Computed values

Within LDA, Zn₄Mg₆Sr in P-6m2, hexagonal is found to have a density of states within about 0.4 eV of the Fermi level of 0.390 states/eV per atom.
ordered ZrS₀.₅Se₁.₂₅Te₀.₂₅ in P3m1, trigonal was studied in LDA+SOC, where its density of states within about 0.4 eV of the Fermi level equals 0.218 states/eV per atom.
Within HLE17, CoFeHfSi in P4₂22, tetragonal is found to have a density of states within about 0.4 eV of the Fermi level of 0.567 states/eV per atom, a spin polarisation near the Fermi level of 16.84 % and a largest spin moment on one atom of 1.304 μB.
Within r2SCAN-L, Sb₂AsTe in C2/m, monoclinic (strained +3% in shear between [010] and [100]) is found to have a density of states within about 0.4 eV of the Fermi level of 0.573 states/eV per atom.
Within HSE06, Sc4IrCu3 in I4/mmm (I4/mmm order with 50% unlike pairs) is found to have a density of states within about 0.4 eV of the Fermi level of 0.534 states/eV per atom.
Zr10CrW in P-1 was studied in r2SCAN, where its density of states within about 0.4 eV of the Fermi level equals 1.272 states/eV per atom.
Within PBEsol, VPd3 in Fmmm (-1% biaxial strain in the (001) plane) is found to have a density of states within about 0.4 eV of the Fermi level of 0.825 states/eV per atom, a largest spin moment on one atom of 0.822 μB, an energy relative to the unstrained cell of 2.356 meV/atom and a mean in-plane stress, positive in tension of -2.707 GPa.
Within r2SCAN, Lu₂AsTe in P-6m2, hexagonal is found to have a density of states within about 0.4 eV of the Fermi level of 0.383 states/eV per atom and an energy relative to the P63/mmc order of 112.7 meV/atom.
HfW4Se10 in P-3m1 was studied in r2SCAN+rVV10, where its density of states within about 0.4 eV of the Fermi level equals 0.414 states/eV per atom.
ScRhGa in Pnma was studied in PBEsol, where its density of states within about 0.4 eV of the Fermi level equals 0.640 states/eV per atom.
Within optB88-vdW, C12H16Cl2AuN4O2 in P-1 (at 4 GPa) (remark: doubtful: the average over energy may be far from the value at the Fermi level itself, and can even change the other way) is found to have a density of states within about 0.4 eV of the Fermi level of 0.073 states/eV per atom.
Within vdW-DF-cx, ordered W₀.₅Mo₀.₅VSe₄ in Cm, monoclinic (-0.8% (100) biaxial strain) is found to have a density of states within about 0.4 eV of the Fermi level of 0.417 states/eV per atom.
Within LDA, Ni₇W₆ in R-3m, rhombohedral (+1.5% (0001) biaxial strain) is found to have a density of states within about 0.4 eV of the Fermi level of 1.115 states/eV per atom.
Ga₃ZnAu₂ in P-4m2, tetragonal was studied in r2SCAN, where its density of states within about 0.4 eV of the Fermi level equals 0.323 states/eV per atom.
Pd4NiAgSn2 in P4/nmm (on the lattice of Pd4AgAuSn2) was studied in r2SCAN, where its density of states within about 0.4 eV of the Fermi level equals 0.551 states/eV per atom.
Within HSE06, Pd₄BaO₈ in R-3m, rhombohedral (remark: doubtful: a missing or small moment may come from starting with too little spin, or none) is found to have a density of states within about 0.4 eV of the Fermi level of 0.665 states/eV per atom.
Within r2SCAN+rVV10, Ni₉FeNb₂ in P4/mmm, tetragonal (keeping the Zr₂FeNi₉ lattice) is found to have a density of states within about 0.4 eV of the Fermi level of 1.088 states/eV per atom, a spin polarisation near the Fermi level of -15.30 % and a largest spin moment on one atom of 3.367 μB.
BiFeO₄ in I4₁md, tetragonal was studied in PBEsol (remark: doubtful: two programs disagree under PBEsol), where its density of states within about 0.4 eV of the Fermi level equals 0.244 states/eV per atom and its spin polarisation near the Fermi level equals -41.81 %.
Within r2SCAN, Ni₄CoSi₁₀ in C2/m, monoclinic (-3% strain along [001], no Poisson relaxation) is found to have a density of states within about 0.4 eV of the Fermi level of 0.187 states/eV per atom, an energy relative to the unstrained cell of 13.24 meV/atom and a uniaxial stress, positive in tension of -11.22 GPa.
Sn₃Cu₂Ag₂Pd₅ in Imm2, orthorhombic (+1.2% axial strain in the [001] direction) was studied in HISS, where its density of states within about 0.4 eV of the Fermi level equals 0.274 states/eV per atom.
Within r2SCAN, Tl₅FeY in I4/mmm, tetragonal is found to have a density of states within about 0.4 eV of the Fermi level of 0.481 states/eV per atom, a shear modulus (Hill average) of 19.80 GPa, a Young's modulus (Hill average) of 52.94 GPa, a largest spin moment on one atom of 2.957 μB, a Poisson's ratio (Hill average) of 0.337 and a longitudinal speed of sound in a polycrystal of 2.701 km/s.
ordered Y₃Ru₂Zn₀.₅Cd₀.₅ in P4/mmm, tetragonal (2 GPa) was studied in PBEsol, where its density of states within about 0.4 eV of the Fermi level equals 0.613 states/eV per atom.
Within r2SCAN, Nb7C2N5 in Immm (+1% biaxial strain in the (010) plane) is found to have a density of states within about 0.4 eV of the Fermi level of 0.413 states/eV per atom, an energy relative to the unstrained cell of 4.035 meV/atom and a mean in-plane stress, positive in tension of 5.962 GPa.
Within LDA, AlPdZrLi in P4/nmm, tetragonal is found to have a density of states within about 0.4 eV of the Fermi level of 0.392 states/eV per atom.